| crystal | symmetry | method | remark | SiC–SiGe mixing energy (F-43m endmembers as reference) [meV/atom] |
|---|---|---|---|---|
| Si4Ge3C | P-43m | PW91 | doubtful: it includes the strain energy of another functional's geometry | 268.2 |